Relaxed structures from a DFT study of the reaction OH* + HCOOH → O2CH* + H2O (surface group's replacement) on hydroxylated monoclinic HfO2(-111), with 2.3 terminal OH and 2.3 bridging OH per nm²

They can include metastable forms, forms that only their symmetry keeps from distorting, and reference structures, such as a clean host or a free molecule. Many lattices were held, and may come from another functional. Learned potentials proposed many of the starting structures, and made any amorphous part.

A slab (1 C, 14 H, 36 Hf and 80 O atoms), relaxed in r2SCAN+rVV10 with the first 45 atoms held:
131
Lattice="11.8704 0 0 -4.9449 11.0328 0 0 0 27.5" pbc="T T F"
H 5.751 0.775 6.004
H 0.148 4.439 6
H 6.411 8.122 6.001
O 6.536 0.742 6.556
O 0.933 4.409 6.553
O 7.196 8.091 6.554
H 7.313 2.317 6.789
H 1.708 5.995 6.787
H -3.897 9.674 6.787
O 7.827 3.063 7.194
O 2.221 6.74 7.193
O -3.384 10.418 7.194
O 10.59 0.437 7.717
O 4.985 4.115 7.717
O -0.62 7.793 7.717
O 4.18 0.523 7.891
O -1.425 4.201 7.891
O 4.84 7.878 7.891
O 1.743 1.992 8.309
Hf 9.5 2.307 8.263
O 8.008 5.67 8.308
Hf 3.895 5.984 8.263
O 2.403 9.348 8.307
Hf -1.71 9.662 8.263
Hf 6.26 0.164 8.485
O 8.253 0.694 8.528
Hf 3.756 2.563 8.468
Hf 0.655 3.841 8.484
O 2.648 4.372 8.528
Hf -1.849 6.241 8.467
Hf 6.92 7.519 8.484
O -2.957 8.05 8.527
Hf 4.416 9.918 8.467
Hf 0.508 0.409 8.787
Hf 6.774 4.087 8.787
Hf 1.168 7.764 8.787
O 5.817 2.115 9.188
O 0.213 5.793 9.187
O 6.478 9.47 9.187
O -0.555 2.245 9.378
O 5.71 5.923 9.378
O 0.105 9.6 9.378
O 8.502 3.201 9.728
O 2.897 6.879 9.728
O -2.708 10.556 9.728
O 3.698 2.768 10.432
O -1.902 6.445 10.434
O 4.359 10.114 10.435
O 6.609 0.146 10.783
O 1.008 3.83 10.782
O 7.271 7.517 10.796
O 0.206 0.291 10.938
O 6.469 3.982 10.943
O 0.864 7.653 10.937
Hf 5.493 1.983 11.289
Hf -0.108 5.655 11.291
Hf 6.145 9.333 11.292
Hf -0.269 2.278 11.54
Hf 0.387 9.63 11.542
O 4.223 0.412 11.606
O -1.377 4.089 11.611
Hf 5.993 5.966 11.59
O 4.882 7.769 11.617
O 9.626 1.678 11.671
Hf 8.511 3.493 11.744
O 4.023 5.364 11.695
O -1.597 9.038 11.673
Hf -2.695 10.858 11.741
Hf 2.911 7.174 11.76
Hf 8.357 0.119 11.978
Hf 2.754 3.797 11.981
Hf -2.848 7.463 11.979
O 1.765 1.796 12.339
O 8.046 5.475 12.332
O 2.417 9.15 12.354
O 7.235 1.955 12.49
O 1.637 5.634 12.503
O -3.98 9.308 12.536
O 4.541 3.001 12.83
O -1.057 6.682 12.838
O 5.208 10.345 12.846
O -0.284 2.53 13.569
O 6.017 6.25 13.618
O 0.35 9.871 13.577
O 8.801 3.52 13.905
O -2.405 10.884 13.9
O 3.204 7.217 13.961
O 8.016 0.001 14.053
O 2.401 3.641 14.067
O -3.174 7.336 14.083
Hf 1.467 1.693 14.495
Hf 7.734 5.344 14.474
Hf 2.115 9.043 14.501
O 5.588 1.374 14.723
O -0.006 5.067 14.723
Hf -3.62 9.302 14.715
Hf 7.582 1.924 14.789
Hf 4.483 3.205 14.792
Hf 1.998 5.603 14.794
Hf -1.109 6.875 14.803
Hf 5.144 10.592 14.807
O 6.275 8.758 14.874
O 0.244 0.101 14.962
Hf -1.26 3.473 15.028
O 6.509 3.748 14.998
O 0.887 7.45 14.999
Hf -0.607 10.828 15.04
Hf 4.97 7.179 15.186
O 4.061 5.187 15.316
O 9.653 1.577 15.404
O -1.623 8.923 15.437
O 3.896 9.104 15.517
O 3.257 1.651 15.566
O -2.33 5.322 15.56
O 0.42 2.717 16.088
O 6.779 6.318 16.073
O 1.057 10.069 16.097
H 0.943 3.459 16.496
H 1.581 10.82 16.493
O 7.292 1.32 16.718
O 1.716 5.038 16.722
H 6.642 5.847 16.901
O -3.847 9.114 16.877
H 8.089 1.271 17.255
H 2.501 5.09 17.277
O 4.502 7.143 17.275
H 7.136 8.903 17.321
H -3.107 8.793 17.4
O 5.8 8.783 18.116
C 4.85 7.99 18.166
H 4.219 7.988 19.073

A slab (1 C, 14 H, 36 Hf and 80 O atoms), relaxed in r2SCAN+rVV10 with the first 45 atoms held:
131
Lattice="11.8704 0 0 -4.9449 11.0328 0 0 0 27.5" pbc="T T F"
H 5.751 0.775 6.004
H 0.148 4.439 6
H 6.411 8.122 6.001
O 6.536 0.742 6.556
O 0.933 4.409 6.553
O 7.196 8.091 6.554
H 7.313 2.317 6.789
H 1.708 5.995 6.787
H -3.897 9.674 6.787
O 7.827 3.063 7.194
O 2.221 6.74 7.193
O -3.384 10.418 7.194
O 10.59 0.437 7.717
O 4.985 4.115 7.717
O -0.62 7.793 7.717
O 4.18 0.523 7.891
O -1.425 4.201 7.891
O 4.84 7.878 7.891
O 1.743 1.992 8.309
Hf 9.5 2.307 8.263
O 8.008 5.67 8.308
Hf 3.895 5.984 8.263
O 2.403 9.348 8.307
Hf -1.71 9.662 8.263
Hf 6.26 0.164 8.485
O 8.253 0.694 8.528
Hf 3.756 2.563 8.468
Hf 0.655 3.841 8.484
O 2.648 4.372 8.528
Hf -1.849 6.241 8.467
Hf 6.92 7.519 8.484
O -2.957 8.05 8.527
Hf 4.416 9.918 8.467
Hf 0.508 0.409 8.787
Hf 6.774 4.087 8.787
Hf 1.168 7.764 8.787
O 5.817 2.115 9.188
O 0.213 5.793 9.187
O 6.478 9.47 9.187
O -0.555 2.245 9.378
O 5.71 5.923 9.378
O 0.105 9.6 9.378
O 8.502 3.201 9.728
O 2.897 6.879 9.728
O -2.708 10.556 9.728
O 3.7 2.762 10.431
O -1.911 6.439 10.431
O 4.366 10.125 10.439
O 6.611 0.148 10.795
O 1.006 3.826 10.776
O 7.274 7.517 10.79
O 0.209 0.293 10.941
O 6.469 3.974 10.934
O 0.862 7.661 10.942
Hf 5.496 1.978 11.291
Hf -0.109 5.652 11.284
Hf 6.146 9.339 11.289
Hf -0.269 2.277 11.54
Hf 5.994 5.957 11.541
O 4.224 0.413 11.608
O -1.382 4.085 11.607
O 4.886 7.77 11.606
Hf 0.384 9.639 11.597
O 9.627 1.671 11.681
O 4.024 5.368 11.677
Hf 2.9 7.183 11.75
O -1.599 9.038 11.69
Hf -2.682 10.865 11.749
Hf 8.512 3.482 11.751
Hf 8.354 0.113 11.995
Hf 2.757 3.805 11.968
Hf -2.849 7.458 11.974
O 1.769 1.801 12.343
O 8.027 5.46 12.341
O 2.429 9.16 12.349
O 7.233 1.946 12.507
O 1.63 5.639 12.483
O -3.972 9.318 12.534
O 4.552 3.008 12.828
O -1.072 6.667 12.821
O 5.213 10.329 12.862
O -0.285 2.533 13.567
O 5.998 6.244 13.577
O 0.363 9.887 13.627
O 8.8 3.518 13.918
O 3.201 7.204 13.908
O -2.377 10.909 13.946
O 2.425 3.693 14.043
O -3.221 7.309 14.069
O 3.092 11.021 14.085
Hf 1.468 1.708 14.495
Hf 7.742 5.346 14.489
Hf 2.103 9.047 14.5
O -0.007 5.049 14.715
Hf -3.589 9.31 14.683
O 5.577 1.403 14.801
Hf 7.579 1.92 14.818
Hf 4.492 3.243 14.787
Hf 1.982 5.611 14.789
Hf -1.11 6.861 14.779
Hf 5.158 10.571 14.822
O 6.309 8.758 14.887
O 0.259 0.093 14.978
Hf -1.261 3.461 15.034
O 6.508 3.776 14.979
Hf 4.994 7.157 15.033
O 0.897 7.432 14.99
Hf -0.624 10.867 15.221
O -1.589 8.826 15.304
O 9.67 1.561 15.402
O 4.058 5.273 15.405
O 3.237 1.776 15.527
O 3.936 9.011 15.547
O -2.347 5.331 15.57
O 0.414 2.717 16.084
O 6.666 6.337 16.116
O 1.159 10.048 16.085
H 0.933 3.468 16.488
H 7.174 6.979 16.633
H 1.643 10.769 16.558
O 1.695 4.996 16.709
O 7.337 1.377 16.757
O -3.616 9.047 16.9
H -2.668 8.828 16.982
O -1.306 10.808 17.221
H 8.136 1.359 17.292
H 2.478 4.958 17.267
H -3.643 9.929 17.458
C 2.851 0.43 17.992
O 1.668 0.14 18.207
H 3.286 1.298 18.515

A slab (1 C, 14 H, 36 Hf and 80 O atoms), relaxed in r2SCAN+rVV10 with the first 45 atoms held:
131
Lattice="11.8704 0 0 -4.9449 11.0328 0 0 0 27.5" pbc="T T F"
H 5.751 0.775 6.004
H 0.148 4.439 6
H 6.411 8.122 6.001
O 6.536 0.742 6.556
O 0.933 4.409 6.553
O 7.196 8.091 6.554
H 7.313 2.317 6.789
H 1.708 5.995 6.787
H -3.897 9.674 6.787
O 7.827 3.063 7.194
O 2.221 6.74 7.193
O -3.384 10.418 7.194
O 10.59 0.437 7.717
O 4.985 4.115 7.717
O -0.62 7.793 7.717
O 4.18 0.523 7.891
O -1.425 4.201 7.891
O 4.84 7.878 7.891
O 1.743 1.992 8.309
Hf 9.5 2.307 8.263
O 8.008 5.67 8.308
Hf 3.895 5.984 8.263
O 2.403 9.348 8.307
Hf -1.71 9.662 8.263
Hf 6.26 0.164 8.485
O 8.253 0.694 8.528
Hf 3.756 2.563 8.468
Hf 0.655 3.841 8.484
O 2.648 4.372 8.528
Hf -1.849 6.241 8.467
Hf 6.92 7.519 8.484
O -2.957 8.05 8.527
Hf 4.416 9.918 8.467
Hf 0.508 0.409 8.787
Hf 6.774 4.087 8.787
Hf 1.168 7.764 8.787
O 5.817 2.115 9.188
O 0.213 5.793 9.187
O 6.478 9.47 9.187
O -0.555 2.245 9.378
O 5.71 5.923 9.378
O 0.105 9.6 9.378
O 8.502 3.201 9.728
O 2.897 6.879 9.728
O -2.708 10.556 9.728
O 3.7 2.768 10.432
O -1.908 6.445 10.431
O 4.368 10.131 10.436
O 6.61 0.148 10.794
O 1.008 3.827 10.777
O 7.276 7.517 10.787
O 0.209 0.294 10.942
O 6.469 3.976 10.934
O 0.862 7.66 10.943
Hf 5.494 1.978 11.29
Hf -0.109 5.654 11.285
Hf 6.149 9.338 11.289
Hf -0.267 2.279 11.537
Hf 5.994 5.961 11.535
O 4.225 0.412 11.61
O -1.382 4.085 11.599
O 4.882 7.77 11.591
Hf 0.386 9.64 11.598
O 9.631 1.672 11.688
Hf 8.512 3.482 11.748
O 4.025 5.369 11.685
Hf 2.898 7.181 11.75
O -1.596 9.035 11.69
Hf -2.683 10.857 11.752
Hf 8.354 0.113 11.992
Hf 2.755 3.809 11.977
Hf -2.851 7.462 11.978
O 1.775 1.799 12.343
O 8.034 5.461 12.335
O 2.431 9.16 12.346
O 7.233 1.949 12.505
O 1.627 5.639 12.487
O -3.971 9.316 12.535
O 4.551 3.009 12.829
O -1.074 6.66 12.828
O 5.206 10.315 12.859
O -0.271 2.56 13.561
O 6.027 6.285 13.56
O 0.363 9.881 13.629
O 8.8 3.523 13.914
O 3.204 7.206 13.913
O -2.369 10.899 13.95
O 2.416 3.693 14.059
O -3.215 7.314 14.078
O 3.097 11.024 14.083
Hf 1.479 1.701 14.48
Hf 7.751 5.354 14.475
Hf 2.112 9.045 14.496
Hf -3.587 9.316 14.715
O 5.589 1.398 14.803
Hf 7.586 1.919 14.823
Hf 4.495 3.236 14.787
O 0 5.058 14.768
Hf 2.001 5.618 14.819
Hf -1.114 6.871 14.785
Hf 5.16 10.568 14.817
O 0.243 0.109 14.92
O 6.323 8.747 14.896
Hf -1.26 3.465 15.026
O 6.521 3.777 15.007
Hf 4.998 7.161 15.024
O 0.896 7.435 14.982
Hf -0.611 10.865 15.227
O -1.597 8.825 15.349
O 9.679 1.565 15.399
O 4.091 5.25 15.353
O 3.241 1.764 15.517
O 3.941 9.014 15.542
O -2.346 5.322 15.567
O 0.42 2.702 16.091
O 6.635 6.3 16.118
O 1.18 10.037 16.078
H 0.98 3.372 16.535
H 1.651 10.747 16.573
H 6.398 5.597 16.734
O 7.351 1.399 16.769
O 1.853 5.209 16.786
O -3.616 9.449 16.91
H -2.756 9.056 17.13
H 8.158 1.369 17.291
H 1.103 5.496 17.314
O -1.117 10.911 17.275
H -3.546 10.367 17.391
C 3.102 0.634 18.016
O 1.876 0.542 18.147
H 3.641 1.403 18.595

A slab (1 C, 14 H, 36 Hf and 80 O atoms), relaxed in r2SCAN+rVV10 with the first 45 atoms held:
131
Lattice="11.8704 0 0 -4.9449 11.0328 0 0 0 27.5" pbc="T T F"
H 5.751 0.775 6.004
H 0.148 4.439 6
H 6.411 8.122 6.001
O 6.536 0.742 6.556
O 0.933 4.409 6.553
O 7.196 8.091 6.554
H 7.313 2.317 6.789
H 1.708 5.995 6.787
H -3.897 9.674 6.787
O 7.827 3.063 7.194
O 2.221 6.74 7.193
O -3.384 10.418 7.194
O 10.59 0.437 7.717
O 4.985 4.115 7.717
O -0.62 7.793 7.717
O 4.18 0.523 7.891
O -1.425 4.201 7.891
O 4.84 7.878 7.891
O 1.743 1.992 8.309
Hf 9.5 2.307 8.263
O 8.008 5.67 8.308
Hf 3.895 5.984 8.263
O 2.403 9.348 8.307
Hf -1.71 9.662 8.263
Hf 6.26 0.164 8.485
O 8.253 0.694 8.528
Hf 3.756 2.563 8.468
Hf 0.655 3.841 8.484
O 2.648 4.372 8.528
Hf -1.849 6.241 8.467
Hf 6.92 7.519 8.484
O -2.957 8.05 8.527
Hf 4.416 9.918 8.467
Hf 0.508 0.409 8.787
Hf 6.774 4.087 8.787
Hf 1.168 7.764 8.787
O 5.817 2.116 9.188
O 0.213 5.793 9.187
O 6.478 9.47 9.187
O -0.556 2.245 9.378
O 5.71 5.923 9.378
O 0.104 9.6 9.378
O 8.502 3.201 9.728
O 2.897 6.879 9.728
O -2.708 10.556 9.728
O 3.706 2.767 10.434
O -1.906 6.451 10.432
O 4.361 10.133 10.444
O 6.623 0.149 10.799
O 1.007 3.829 10.773
O 7.268 7.523 10.794
O 0.208 0.296 10.944
O 6.472 3.973 10.942
O 0.862 7.655 10.937
Hf 5.503 1.977 11.295
Hf -0.114 5.654 11.289
Hf 6.125 9.351 11.322
Hf -0.267 2.281 11.539
Hf 5.994 5.964 11.54
Hf 0.395 9.639 11.54
O 4.225 0.416 11.598
O -1.386 4.093 11.595
O 4.875 7.764 11.601
O 9.632 1.68 11.699
Hf 8.512 3.492 11.749
O 4.021 5.359 11.679
O -1.595 9.043 11.675
Hf -2.693 10.863 11.741
Hf 2.901 7.169 11.752
Hf 8.389 0.099 12.033
Hf 2.755 3.795 11.977
Hf -2.852 7.47 11.973
O 1.772 1.806 12.34
O 8.028 5.484 12.333
O 2.418 9.148 12.359
O 7.246 1.942 12.521
O 1.622 5.619 12.495
O -3.975 9.312 12.536
O 4.546 2.999 12.842
O -1.067 6.684 12.839
O 5.196 10.307 12.904
O -0.253 2.593 13.555
O 5.999 6.256 13.575
O 0.356 9.89 13.572
O 8.793 3.572 13.899
O 3.183 7.172 13.897
O -2.392 10.902 13.893
O 2.432 3.67 14.077
O -3.19 7.345 14.084
O 3.078 10.998 14.13
Hf 1.463 1.707 14.495
Hf 7.735 5.362 14.483
Hf 2.116 9.03 14.499
O -0.019 5.099 14.734
Hf -3.625 9.323 14.701
O 5.587 1.402 14.755
Hf 7.591 1.942 14.786
Hf 4.487 3.217 14.805
Hf 1.977 5.611 14.791
Hf -1.121 6.899 14.802
O 0.252 0.114 14.929
O 6.287 8.755 14.904
Hf -1.266 3.492 15.016
O 6.501 3.775 14.975
Hf 4.985 7.144 15.049
O 0.883 7.458 15.005
Hf 5.13 10.586 14.979
Hf -0.6 10.84 15.035
O 9.66 1.637 15.311
O 4.054 5.252 15.407
O -1.614 8.947 15.422
O 3.878 8.921 15.536
O 3.253 1.668 15.569
O -2.353 5.363 15.571
O 0.409 2.731 16.077
O 6.656 6.303 16.105
O 1.064 10.074 16.093
H 0.925 3.48 16.486
H 1.597 10.833 16.471
H 7.169 6.921 16.642
O 7.365 1.292 16.703
O 1.692 5.016 16.72
O -3.816 8.896 16.839
O 5.192 10.654 17.14
H 8.197 1.144 17.169
H 2.485 4.969 17.262
H -3.029 8.921 17.393
H 7.155 8.929 17.4
C 5.16 9.759 18.033
O 5.962 8.809 18.15
H 4.354 9.836 18.782

A slab (1 C, 12 H, 36 Hf and 79 O atoms), relaxed in r2SCAN+rVV10 with the first 45 atoms held:
128
Lattice="11.8704 0 0 -4.9449 11.0328 0 0 0 27.5" pbc="T T F"
H 5.751 0.775 6.004
H 0.148 4.439 6
H 6.411 8.122 6.001
O 6.536 0.742 6.556
O 0.933 4.409 6.553
O 7.196 8.091 6.554
H 7.313 2.317 6.789
H 1.708 5.995 6.787
H -3.897 9.674 6.787
O 7.827 3.063 7.194
O 2.221 6.74 7.193
O -3.384 10.418 7.194
O 10.59 0.437 7.717
O 4.985 4.115 7.717
O -0.62 7.793 7.717
O 4.18 0.523 7.891
O -1.425 4.201 7.891
O 4.84 7.878 7.891
O 1.743 1.992 8.309
Hf 9.5 2.307 8.263
O 8.008 5.67 8.308
Hf 3.895 5.984 8.263
O 2.403 9.348 8.307
Hf -1.71 9.662 8.263
Hf 6.26 0.164 8.485
O 8.253 0.694 8.528
Hf 3.756 2.563 8.468
Hf 0.655 3.841 8.484
O 2.648 4.372 8.528
Hf -1.849 6.241 8.467
Hf 6.92 7.519 8.484
O -2.957 8.05 8.527
Hf 4.416 9.918 8.467
Hf 0.508 0.409 8.787
Hf 6.774 4.087 8.787
Hf 1.168 7.764 8.787
O 5.817 2.115 9.188
O 0.213 5.793 9.187
O 6.478 9.47 9.187
O -0.555 2.245 9.378
O 5.71 5.923 9.378
O 0.105 9.6 9.378
O 8.502 3.201 9.728
O 2.897 6.879 9.728
O -2.708 10.556 9.728
O 3.703 2.77 10.43
O -1.91 6.448 10.432
O 4.369 10.13 10.439
O 6.614 0.147 10.794
O 1.007 3.833 10.774
O 7.277 7.518 10.792
O 0.207 0.293 10.945
O 6.469 3.975 10.935
O 0.862 7.661 10.942
Hf 5.496 1.978 11.291
Hf -0.112 5.654 11.283
Hf 6.15 9.337 11.29
Hf -0.267 2.281 11.537
Hf 5.995 5.96 11.542
O 4.222 0.414 11.595
O -1.386 4.086 11.59
O 4.885 7.768 11.592
Hf 0.383 9.641 11.589
O 9.632 1.666 11.697
O 4.026 5.37 11.686
O -1.599 9.039 11.693
Hf -2.687 10.864 11.749
Hf 8.513 3.482 11.75
Hf 2.901 7.183 11.751
Hf 8.354 0.107 11.996
Hf 2.757 3.808 11.968
Hf -2.851 7.463 11.986
O 1.771 1.809 12.332
O 8.026 5.459 12.342
O 2.426 9.158 12.353
O 7.235 1.945 12.506
O 1.628 5.641 12.487
O -3.973 9.316 12.541
O 4.551 3.005 12.829
O -1.078 6.658 12.828
O 5.199 10.289 12.871
O -0.269 2.58 13.557
O 6.008 6.277 13.579
O 0.375 9.911 13.614
O 8.808 3.52 13.916
O 3.206 7.209 13.91
O -2.369 10.925 13.929
O 2.434 3.699 14.047
O -3.23 7.311 14.085
O 3.094 11.022 14.089
Hf 1.479 1.722 14.48
Hf 7.749 5.346 14.486
Hf 2.105 9.052 14.503
O 0 5.057 14.74
Hf -3.566 9.327 14.709
O 5.586 1.405 14.798
Hf 7.582 1.922 14.812
Hf 4.496 3.24 14.789
Hf 1.987 5.618 14.794
Hf -1.112 6.866 14.785
Hf 5.168 10.575 14.825
O 0.24 0.127 14.858
Hf -1.255 3.465 15.036
O 6.511 3.777 14.966
Hf 4.999 7.16 15.043
O 0.902 7.44 14.992
O 6.343 8.767 15.005
O -1.565 8.835 15.226
Hf -0.63 10.864 15.183
O 9.679 1.562 15.403
O 4.066 5.281 15.408
O 3.252 1.765 15.525
O 3.932 9.009 15.546
O -2.35 5.328 15.575
O 0.421 2.706 16.09
O 6.657 6.296 16.126
O 1.127 10.057 16.1
H 0.944 3.458 16.486
H 1.629 10.787 16.543
O 1.714 4.99 16.714
H 7.171 6.887 16.687
O 7.343 1.371 16.751
O -3.509 9.59 16.877
H 2.511 4.941 17.249
O -1.557 10.672 17.154
H 8.151 1.34 17.272
C -2.577 10.083 17.576
H -2.684 9.994 18.667

A slab (1 C, 12 H, 36 Hf and 79 O atoms), relaxed in r2SCAN+rVV10 with the first 45 atoms held:
128
Lattice="11.8704 0 0 -4.9449 11.0328 0 0 0 27.5" pbc="T T F"
H 5.751 0.775 6.004
H 0.148 4.439 6
H 6.411 8.122 6.001
O 6.536 0.742 6.556
O 0.933 4.409 6.553
O 7.196 8.091 6.554
H 7.313 2.317 6.789
H 1.708 5.995 6.787
H -3.897 9.674 6.787
O 7.827 3.063 7.194
O 2.221 6.74 7.193
O -3.384 10.418 7.194
O 10.59 0.437 7.717
O 4.985 4.115 7.717
O -0.62 7.793 7.717
O 4.18 0.523 7.891
O -1.425 4.201 7.891
O 4.84 7.878 7.891
O 1.743 1.992 8.309
Hf 9.5 2.307 8.263
O 8.008 5.67 8.308
Hf 3.895 5.984 8.263
O 2.403 9.348 8.307
Hf -1.71 9.662 8.263
Hf 6.26 0.164 8.485
O 8.253 0.694 8.528
Hf 3.756 2.563 8.468
Hf 0.655 3.841 8.484
O 2.648 4.372 8.528
Hf -1.849 6.241 8.467
Hf 6.92 7.519 8.484
O -2.957 8.05 8.527
Hf 4.416 9.918 8.467
Hf 0.508 0.409 8.787
Hf 6.774 4.087 8.787
Hf 1.168 7.764 8.787
O 5.817 2.115 9.188
O 0.213 5.793 9.187
O 6.478 9.47 9.187
O -0.555 2.245 9.378
O 5.71 5.923 9.378
O 0.105 9.6 9.378
O 8.502 3.201 9.728
O 2.897 6.879 9.728
O -2.708 10.556 9.728
O 3.707 2.771 10.433
O -1.904 6.457 10.434
O 4.36 10.129 10.44
O 6.622 0.148 10.795
O 1.007 3.836 10.773
O 7.27 7.515 10.796
O 0.206 0.298 10.944
O 6.473 3.973 10.941
O 0.863 7.656 10.938
Hf 5.502 1.977 11.295
Hf -0.116 5.657 11.291
Hf 6.132 9.347 11.317
Hf -0.268 2.284 11.536
Hf 5.996 5.961 11.54
Hf 0.394 9.639 11.547
O 4.227 0.415 11.595
O -1.39 4.094 11.58
O 4.879 7.761 11.609
O 9.633 1.677 11.703
Hf 8.513 3.488 11.749
O 4.02 5.363 11.676
O -1.589 9.041 11.679
Hf -2.692 10.863 11.74
Hf 2.899 7.172 11.752
Hf 8.38 0.099 12.023
Hf 2.756 3.802 11.973
Hf -2.85 7.471 11.983
O 1.772 1.813 12.327
O 8.035 5.475 12.342
O 2.417 9.149 12.362
O 7.243 1.942 12.52
O 1.621 5.627 12.501
O -3.965 9.313 12.52
O 4.547 3.001 12.841
O -1.071 6.674 12.851
O 5.181 10.296 12.885
O -0.253 2.633 13.548
O 5.995 6.219 13.577
O 0.363 9.895 13.583
O 8.801 3.549 13.91
O 3.185 7.188 13.906
O -2.37 10.909 13.888
O 2.435 3.677 14.071
O -3.202 7.343 14.094
O 3.082 11.003 14.125
Hf 1.476 1.72 14.466
Hf 7.739 5.352 14.482
Hf 2.121 9.037 14.509
O 0.228 0.141 14.728
Hf -3.623 9.347 14.701
O 5.588 1.396 14.756
Hf 7.59 1.932 14.799
Hf 4.492 3.218 14.804
O -0.019 5.096 14.774
Hf 1.974 5.612 14.802
Hf -1.129 6.903 14.815
O 6.298 8.724 14.821
Hf 5.149 10.575 14.931
Hf -1.262 3.483 15.028
O 6.506 3.77 14.985
Hf 4.986 7.151 15.024
O 0.886 7.46 15.005
Hf -0.604 10.834 15.051
O 9.661 1.607 15.371
O 4.057 5.257 15.405
O -1.629 8.928 15.396
O 3.256 1.673 15.564
O -2.361 5.354 15.578
O 3.9 8.952 15.556
O 0.415 2.695 16.078
O 6.652 6.319 16.119
O 1.066 10.066 16.101
H 0.936 3.438 16.49
H 1.589 10.816 16.5
O 7.326 1.319 16.725
O 1.712 4.99 16.725
H 7.181 6.883 16.693
O -3.926 9.574 16.843
O 5.86 10.433 17.018
H 8.124 1.251 17.258
H 2.515 4.946 17.254
C 6.953 10.048 17.483
H 7.083 10.117 18.574

A slab (1 C, 12 H, 36 Hf and 79 O atoms), relaxed in r2SCAN+rVV10 with the first 45 atoms held:
128
Lattice="11.8704 0 0 -4.9449 11.0328 0 0 0 27.5" pbc="T T F"
H 5.751 0.775 6.004
H 0.148 4.439 6
H 6.411 8.122 6.001
O 6.536 0.742 6.556
O 0.933 4.409 6.553
O 7.196 8.091 6.554
H 7.313 2.317 6.789
H 1.708 5.995 6.787
H -3.897 9.674 6.787
O 7.827 3.063 7.194
O 2.221 6.74 7.193
O -3.384 10.418 7.194
O 10.59 0.437 7.717
O 4.985 4.115 7.717
O -0.62 7.793 7.717
O 4.18 0.523 7.891
O -1.425 4.201 7.891
O 4.84 7.878 7.891
O 1.743 1.992 8.309
Hf 9.5 2.307 8.263
O 8.008 5.67 8.308
Hf 3.895 5.984 8.263
O 2.403 9.348 8.307
Hf -1.71 9.662 8.263
Hf 6.26 0.164 8.485
O 8.253 0.694 8.528
Hf 3.756 2.563 8.468
Hf 0.655 3.841 8.484
O 2.648 4.372 8.528
Hf -1.849 6.241 8.467
Hf 6.92 7.519 8.484
O -2.957 8.05 8.527
Hf 4.416 9.918 8.467
Hf 0.508 0.409 8.787
Hf 6.774 4.087 8.787
Hf 1.168 7.764 8.787
O 5.817 2.115 9.188
O 0.213 5.793 9.187
O 6.478 9.47 9.187
O -0.555 2.245 9.378
O 5.71 5.923 9.378
O 0.105 9.6 9.378
O 8.502 3.201 9.728
O 2.897 6.879 9.728
O -2.708 10.556 9.728
O 3.707 2.769 10.432
O -1.902 6.46 10.434
O 4.361 10.136 10.443
O 6.625 0.148 10.798
O 1.006 3.836 10.771
O 7.271 7.517 10.796
O 0.204 0.298 10.944
O 6.474 3.973 10.941
O 0.865 7.657 10.938
Hf 5.506 1.975 11.293
Hf -0.117 5.657 11.29
Hf 6.129 9.349 11.319
Hf -0.269 2.285 11.537
Hf 5.998 5.962 11.539
Hf 0.395 9.639 11.546
O 4.23 0.414 11.594
O -1.392 4.094 11.577
O 4.878 7.761 11.604
O 9.633 1.678 11.71
O 4.021 5.361 11.677
Hf 2.901 7.17 11.749
O -1.586 9.042 11.681
Hf -2.691 10.863 11.739
Hf 8.512 3.488 11.75
Hf 8.379 0.1 12.034
Hf 2.754 3.802 11.968
Hf -2.849 7.472 11.982
O 1.773 1.812 12.325
O 8.037 5.477 12.34
O 2.421 9.148 12.362
O 7.241 1.943 12.523
O 1.621 5.627 12.499
O -3.963 9.315 12.519
O 4.545 2.994 12.834
O -1.069 6.674 12.851
O 5.173 10.289 12.892
O -0.242 2.649 13.546
O 5.998 6.226 13.574
O 0.372 9.896 13.585
O 8.801 3.559 13.914
O 3.189 7.185 13.903
O -2.362 10.913 13.886
O 2.437 3.679 14.067
O -3.198 7.345 14.094
O 3.066 11 14.147
Hf 1.476 1.722 14.465
Hf 7.742 5.356 14.481
Hf 2.134 9.028 14.502
O 0.234 0.139 14.719
Hf -3.619 9.347 14.701
O 5.59 1.399 14.78
Hf 7.606 1.943 14.811
Hf 4.489 3.222 14.791
O -0.016 5.095 14.776
Hf 1.974 5.612 14.802
Hf -1.126 6.902 14.814
O 6.308 8.717 14.827
Hf 5.154 10.576 14.94
Hf -1.261 3.48 15.032
O 6.499 3.777 14.967
Hf 4.991 7.151 15.027
O 0.89 7.46 15.004
Hf -0.603 10.836 15.042
O 9.683 1.589 15.308
O 4.059 5.255 15.405
O -1.618 8.93 15.394
O 3.255 1.677 15.566
O -2.358 5.358 15.577
O 3.903 8.943 15.559
O 0.417 2.692 16.078
O 6.652 6.313 16.124
O 1.075 10.059 16.115
H 0.938 3.433 16.493
H 1.63 10.752 16.527
O 1.716 4.989 16.725
H 7.182 6.886 16.689
O 7.446 1.565 16.783
O -3.903 9.58 16.84
O 5.877 10.424 17.014
H 6.693 1.85 17.306
H 2.52 4.949 17.251
C 6.97 10.047 17.48
H 7.098 10.113 18.571
